First-principles data

BaSiTe$_{3}$ (space group P$\bar{1}$) by PBEsol → B$_{0}$ 17 GPa
GaCo$_{2}$Ge$_{2}$ (space group P$\bar{3}$m1) by LDA → B$_{0}$ 163 GPa
HfAuAl (space group P-62m) by MACE-MPA-0 (machine-learned potential) → B$_{0}$ 152 GPa
Cu$_{5}$AgNi (space group R3m) by MACE-MPA-0 (machine-learned potential) → B$_{0}$ 129 GPa
ZnNa$_{2}$PH (space group P2$_{1}$/m) by PET-MAD-S 1.6 (machine-learned potential) → B$_{0}$ 35 GPa
AgTi$_{4}$C$_{3}$ (space group P6$_{3}$/mmc) by PBEsol → B$_{0}$ 175 GPa
BeCdSe2 (space group I-42d) by PET-OMat-S (machine-learned potential) → B$_{0}$ 58 GPa
CaZnGa3 (space group I4mm) by PET-MAD-S 1.6 (machine-learned potential) → B$_{0}$ 58 GPa
Zn$_{2}$HgS$_{3}$ (space group P3m1) by LDA → B$_{0}$ 78 GPa
HfCu$_{2}$S$_{3}$ (space group P2$_{1}$/m) by SevenNet-l3i5 (machine-learned potential) → B$_{0}$ 49 GPa
Pd$_{2}$Ni$_{3}$Fe$_{3}$ (space group Cmmm) by EAM (force field) → B$_{0}$ 148 GPa
Al$_{2}$Ga$_{2}$NP$_{3}$ (space group R3m) by PBEsol → B$_{0}$ 98 GPa
Ca2NiO4 (space group Fd-3m) by MACE-MPA-0 (machine-learned potential) → B$_{0}$ 103 GPa
In$_{2}$BaTe$_{4}$ (space group P4/nbm) by PET-OMat-S (machine-learned potential) → B$_{0}$ 18 GPa
RhMo$_{2}$Ta$_{3}$ (space group Cmmm) by PBEsol → B$_{0}$ 253 GPa
CoPt2Al4 (space group R-3m) by PBEsol → B$_{0}$ 171 GPa
Zn$_{5}$VHf$_{6}$ (space group Cmmm) by SevenNet-0 (machine-learned potential) → B$_{0}$ 122 GPa
Hg$_{2}$CdSeTe$_{2}$ (space group Imm2) by MACE-MPA-0 (machine-learned potential) → B$_{0}$ 35 GPa
At$_{2}$Br (space group C2) by rVV10 → B$_{0}$ 15 GPa
Bi$_{2}$SnAu$_{3}$ (space group Fmmm) by PBEsol → B$_{0}$ 83 GPa
Co7IrGe8 (space group R3) by SevenNet-0 (machine-learned potential) → B$_{0}$ 140 GPa
Fe$_{4}$HfGe$_{6}$ (space group I$\bar{4}$2m) by PET-OMat-S (machine-learned potential) → B$_{0}$ 149 GPa
PbSnNb (space group Cc) by r²SCAN → B$_{0}$ 96 GPa
tetragonal Ti2CrIr (space group P4/mmm, No. 123) by MACE-MPA-0 (machine-learned potential) → B$_{0}$ 207 GPa
Al$_{2}$In$_{4}$P$_{3}$SbAs$_{2}$ (space group R3) by PET-OMAD-S (machine-learned potential) → B$_{0}$ 60 GPa
Nb$_{4}$B$_{2}$SnAs (space group P$\bar{6}$m2) by MACE-MPA-0 (machine-learned potential) → B$_{0}$ 191 GPa
NbTa$_{3}$C$_{2}$N$_{2}$ (space group P$\bar{6}$m2) by PBEsol → B$_{0}$ 325 GPa
Ga$_{2}$Au$_{8}$Mg (space group C2/m) by PBEsol → B$_{0}$ 136 GPa
Al$_{10}$CuCoW$_{4}$ (space group P4/mmm) by PBEsol → B$_{0}$ 166 GPa
ordered La$_{2}$S$_{0.5}$Se$_{2.5}$ (space group Immm) by PBEsol → B$_{0}$ 55 GPa
Cu$_{3}$Pt$_{4}$ (space group I4/mmm) by MEAM (force field) → B$_{0}$ 195 GPa
Ta$_{2}$Sc$_{4}$B$_{3}$C (space group P1) by r²SCAN → B$_{0}$ 113 GPa